We ran RPBE//rev-vdW-DF2 on the reaction Rh(acac)(cod)* → Rh(acac)* + cod* on Rh(211) precovered with 7.9 NH per nm² (1.78 nm² cell, acac: acetylacetonate, cod: 1,5-cyclooctadiene) (remark: the surface itself rearranges; the path may rise further; only an estimate, as no saddle converged) and found that its E_TS relative to the gas-phase reactant is 2.55 eV. We ran optB88-vdW//rev-vdW-DF2 on the reaction H2O2* → 2 OH* on Ir(111) precovered with 1.9 hfac per nm² (1.61 nm² cell, hfac: hexafluoroacetylacetonate) (remark: the same calculation in rev-vdW-DF2 missed its lab check on clean surfaces' barriers; the saddle has no imaginary mode on a rigid slab; any barrier to entering the layer is left out; the saddle is mainly another motion than the bond's breaking) and found that its E_TS relative to the gas-phase reactant is -0.91 eV. When the reaction Mo(N(CH3)2)4* → Mo(CH3NCH2)(N(CH3)2)3* + H* on Mo(110) precovered with 9.1 CO per nm² (1.75 nm² cell) is calculated with optB88-vdW//rev-vdW-DF2 (remark: the same calculation in rev-vdW-DF2 missed its lab check on clean surfaces' barriers; any barrier to entering the layer is left out), the E_TS relative to the gas-phase reactant is -2.65 eV. When N2O(ads) → NO(ads) + N(ads) on Ru(0001) at a C2H5 precoverage of 4.9 nm⁻² (1.02 nm² cell) is calculated with optB88-vdW//rev-vdW-DF2 (remark: the same calculation in rev-vdW-DF2 missed its lab check on clean surfaces' barriers; the layer has a lower arrangement that the search missed; the layer rearranges into a higher form than its reference, and a lower one may exist; the search may have missed a lower arrangement of the layer; any barrier to entering the layer is left out), the E_TS relative to the gas-phase reactant is -1.20 eV.